DFT results

## cubic MgAu (Pm-3m, cubic), no spin
r²SCAN results
ρ_calc: 10.26 g/cm3
cohesive energy Ec: 3.15 eV per atom
density of states at the Fermi level: 0.271 per eV per atom

## cubic Pb15BiSe16 (Im-3m, cubic)
r²SCAN+rVV10 results
ρ_calc: 8.23 g/cm3
E_hull (compound itself excluded from the hull): 19 meV/atom
cohesive energy Ec: 3.52 eV per atom
density of states at the Fermi level: 0.17 per eV per atom

## monoclinic AgTa2Te4 (Pm, monoclinic)
HSE results
ρ_calc: 8.94 g/cm3
E_hull (compound itself excluded from the hull): 18 meV/atom

## FeSi2 (Cmce)
r²SCAN results
ρ_calc: 5.08 g/cm3
E_hull (compound itself excluded from the hull): -100 meV/atom
cohesive energy Ec: 4.95 eV per atom
expt.: density 4.94 g/cm³ (β, X-ray)

## tetragonal Nb2Mo (I4/mmm, tetragonal)
r²SCAN results
ρ_calc: 9.11 g/cm3
E_hull (compound itself excluded from the hull): -2 meV/atom
cohesive energy Ec: 6.26 eV per atom
density of states at the Fermi level: 0.85 per eV per atom

## hexagonal Na2Co12P7 (P-6, hexagonal)
r²SCAN results
ρ_calc: 6.71 g/cm3
E_hull (compound itself excluded from the hull): -12 meV/atom
cohesive energy Ec: 4.40 eV per atom
density of states at the Fermi level: 0.33 per eV per atom

## tetragonal AuInSe2 (I-42m, tetragonal)
r²SCAN results
ρ_calc: 6.74 g/cm3
E_hull (compound itself excluded from the hull): -9 meV/atom
cohesive energy Ec: 3.19 eV per atom

## tetragonal Sm8Pd7SnSb16 (I-4m2, tetragonal), no spin
r²SCAN results
ρ_calc: 8.53 g/cm3
density of states at the Fermi level: 0.435 per eV per atom

## CdZnS2 (P-4m2)
r²SCAN+rVV10 results
ρ_calc: 4.56 g/cm3
E_hull (compound itself excluded from the hull): 18 meV/atom
cohesive energy Ec: 3.15 eV per atom

## ScNbSb (I4/mmm)
r²SCAN+rVV10 results
ρ_calc: 6.84 g/cm3
E_hull (compound itself excluded from the hull): 24 meV/atom
cohesive energy Ec: 5.32 eV per atom
density of states at the Fermi level: 0.58 per eV per atom

## Li2NdZn4 (I4/mmm)
r²SCAN+rVV10 results
ρ_calc: 5.83 g/cm3
E_hull (compound itself excluded from the hull): 4 meV/atom
density of states at the Fermi level: 0.43 per eV per atom

## Al7Ta16AsO48 (Fmmm)
r²SCAN results
ρ_calc: 8.36 g/cm3
E_hull (compound itself excluded from the hull): 122 meV/atom
cohesive energy Ec: 7.02 eV per atom

## monoclinic Pt11CuGe24 (P2/m, monoclinic)
r²SCAN results
ρ_calc: 10.35 g/cm3
E_hull (compound itself excluded from the hull): 29 meV/atom
cohesive energy Ec: 4.71 eV per atom
density of states at the Fermi level: 0.32 per eV per atom

## orthorhombic LaMgNi2 (Pmma, orthorhombic)
GGA-PBEsol results
ρ_calc: 6.17 g/cm3
E_hull (compound itself excluded from the hull): 29 meV/atom
density of states at the Fermi level: 0.74 per eV per atom

## tetragonal Ag8InAl7Te16 (I-4, tetragonal)
HSEsol results
ρ_calc: 5.53 g/cm3
E_hull (compound itself excluded from the hull): 1 meV/atom

## orthorhombic Ru3Rh5 (Pmm2, orthorhombic)
r²SCAN results
ρ_calc: 12.44 g/cm3
E_hull (compound itself excluded from the hull): 19 meV/atom
cohesive energy Ec: 5.75 eV per atom
density of states at the Fermi level: 1.12 per eV per atom